Calculated properties

When an ordered monolayer of the phosphonic acid C12H27O3P (R-PO(OH)2 → RPO3H* + H*, R = dodecyl, H* on a surface anion) on bare GaN(10-10) (3.04 molecules per nm², 1 per cell) is calculated with rev-vdW-DF2 (remark: this kind of calculation missed its lab check; protons moved, so the layer isn't quite the equation's product), the monolayer thickness (from the uncoated surface's top atom to the molecules', not counting H) is 11.5 Å.